DFT results

## trigonal Mg3Y3IrAgCu (space group P3, no. 143), neutral Mg-on-Y antisite, 27-atom cell, from the pure elements
HSE06 results
remark: doubtful: it includes the strain energy of another functional's geometry
E_form: 0.8 eV

## rhombohedral ZrTa3C4 (space group R-3m, no. 166)
PBEsol results
electronic density of states near the Fermi level (within about 0.4 eV): 0.294 states/eV per atom

## orthorhombic Mg2Cd3SeSTe3 (space group C2221, no. 20)
SevenNet-0 (machine-learned potential) results
Voigt–Reuss–Hill shear modulus: 12.23 GPa
Hill-averaged Young's modulus: 33.27 GPa
max. Γ phonon freq. (computed cell): 277.3 1/cm
energy relative to the composition-weighted average of Mg2Cd3Se2Te3 and Mg2Cd3S2Te3 in their I-4m2 forms: -1.037 meV per atom
Poisson's ratio (Voigt–Reuss–Hill average): 0.360
speed of sound (longitudinal, polycrystalline): 3.501 km/s

## (11-20) rhombohedral Y2TeS surface (space group R3m, no. 160), 7.9 Å film
MACE-MPA-0 (machine-learned potential) results
specific surface energy: 0.8 J m-2

## (0 0 1) cupric molybdate-III surface, 17.4 Å film
HSE06 results
remark: not the ground state
conduction band minimum below the vacuum level: 5.3 eV

## monoclinic MgCdZn2Se2S2 (space group Cm, no. 8)
r2SCAN results
remark: doubtful: it includes the strain energy of another functional's geometry
energy relative to the composition-weighted average of MgCdZn2S4 and MgCdZn2Se4 in their R3m forms: 5.756 meV per atom

## FrLiZnPo2 (space group I-4m2)
PBEsol results
θD from elastic constants: 138.3 K

## monoclinic LaCu3P2 (space group C2/m, no. 12)
HSE06 results
calculated bandgap energy: 0.0 eV

## (1 1 1) fluorite-type neptunium dihydride surface, 8.9 Å film
r2SCAN results
remark: not the ground state
electronic density of states near the Fermi level (within about 0.2 eV): 0.623 states/eV per atom
electron spin polarization in an energy window around EF: 73.15 %
highest spin magnetic moment among all atomic sites: 3.215 Bohr magnetons

## triclinic La3PtSi3 (space group P-1, no. 2), neutral Kr at an interstitial site, 28-atom cell, from the pure elements
SG4 results
remark: doubtful: it includes the strain energy of another functional's geometry
E_form: 4.3 eV

## trigonal discandium carbide (space group P-3m1, no. 164), Hf atom occupying a Sc lattice site, 1 in 18
r2SCAN results
a-axis lattice constant: 3.319 Å
unit cell dimension c: 5.635 Å
average distance from the dopant site to its 3 nearest neighbors: 2.208 Å
volume change per atom: -0.649 %

## (1 0 0) monoclinic Cu8Al3 surface (space group C2/m, no. 12), 11.9 Å film
EAM (force field) results
specific surface energy: 1.6 J m-2